Computed values

| Compound | System | Theory | ⟨δ_polar⟩ of the anions from fluorite sites [Å] |
|---|---|---|---|
| polar o-HfO2 with 6.25% of the cations replaced by Y and 1.56% of the O sites left vacant as compensation | (111) film, biaxial strain ε = +1%, one quasi-random cation arrangement in a Hf30Y2O63 cell | r²SCAN+rVV10 | 0.262 |